Computed values

Ni diffusion along the Σ5 (001) twist grain boundary in fcc Cu
functional: DFT-PBEsol
remark: the same calculation in r2SCAN missed its lab check; may depend on the cell's width
segregation energy relative to the most stable site in bulk Cu (negative = favourable): 0.02 eV